LDA run on Ge3Si3N8 (Pm), +1.5% biaxial strain in the (001) plane, other dimensions held finished: electron band mass = 0.41 m_0
PBEsol run on Mg2GeSiO6 (Cc, #9), under +4.5% shear between [100] and [010] finished: electron band mass = 0.43 m_0